Y3MnAu5 [R-3, #148]
functional: DFT (r2SCAN)
highest lattice vibrational frequency: 193 cm⁻¹
average phonon frequency ⟨ω⟩: 99 cm⁻¹
first-moment Debye temperature: 191 K
largest gap in the vibrational density of states (VDOS): 20 cm⁻¹
vibrational zero-point energy: 18.5 meV atom⁻¹
c_V(298 K): 0.168 J/g·K